CrRh4 (I4/m), +1% uniaxial strain along [100], other dimensions held by r2SCAN (remark: without LO-TO splitting) -> highest zone-center phonon 215 cm-1
MgTiCuZn (F-43m, no. 216), P = 5 GPa by PET-OMat-S (machine-learned potential) (remark: without LO-TO splitting) -> highest zone-center phonon 302 cm-1